DFT results

apatite-type Ba2La3Si3O12F(0001) slab, outermost layer half a layer of Ba, subsurface 3 O, La3Si3O6F, 3 O, 2 Ba and 3 O, from the bulk band edges by r²SCAN => ionization potential 5.70 eV
SbAsTe3(100) slab (C2/m, no. 12), outermost layer Te, subsurface AsTe, from the bulk band edges by r²SCAN+rVV10 => ionization potential 4.73 eV
chromium nitride (CrN) (Immm, no. 71), (211) face, outermost layer N, subsurface Cr by r²SCAN => surface formation energy 2.65 J m-2
alpha-aluminum oxide (R-3c, no. 167), Cl-Y pair (Cl_O–Y_Al) by HSE06 (remark: the host may rearrange around Cl_O–Y_Al(-1); the host may rearrange around Cl_O(-1)) => complex binding energy for Cl_O⁻ + Y_Al⁰ → (Cl_O-Y_Al)⁻ (positive means attraction) 0.23 eV
LiInMo3O8 (P3m1), N on O's site, site 3d at 0.5 0.5 0.32 by r²SCAN with HSE06 band edges => transition level ε(+/0) measured from the VBM 0.61 eV, transition level ε(+/0) measured down from the CBM 2.07 eV, transition level ε(0/-) measured from the VBM 1.14 eV, transition level ε(0/-) measured down from the CBM 1.54 eV
MgTeSe (Se content 37.8%) (F-43m, no. 216), random alloy by HSE06 => calculated bandgap energy 3.09 eV
ordered Mg0.25Zn0.75Se (I-42m, no. 121), interstitial H atom, in the growth limit that most favours this defect by r²SCAN with HSE06 band edges => E_form (EF at midgap) 1.95 eV
AgMg2InS4 (I-42m, no. 121), In vacancy defect, in the growth limit that most favours this defect by r²SCAN with HSE06 band edges (remark: further charges may be stable) => formation energy in the -3 charge state with the Fermi level at the valence band maximum 8.98 eV